Simulation summary

Calculations on V4MnMgO12 [C2, no. 5] with HSE yield a calculated band-gap energy of 2.83 eV.